Formula & Space group & Functional & Enthalpy of formation [eV per atom] \\
\hline
Ti$_2$MoAl & P4/mmm & MACE-MPA-0 (machine-learned potential) & -0.34 \\
AuInBi & P6$_3$mc & DFT-PBEsol & -0.08 \\